With DFT (r2SCAN), we obtain for an O atom (bonded to 4 In; 3.51 Å from the defect) at interstitial H (charge -1; as a hydroxyl; nearest metals Ga at 2.2 Å, Zn at 2.4 Å, Ga at 2.4 Å, In at 2.9 Å and Ga at 3.0 Å) in am-InGaZnO4 (remark: such values missed their lab check; a learned potential made the glass; metals trap two of the electrons, and in HSE06 such forms are almost never as stable as charge +1; includes a lasting rearrangement of the glass) a ¹⁷O C_Q of -1.87 MHz and a quadrupole asymmetry parameter η of 0.60.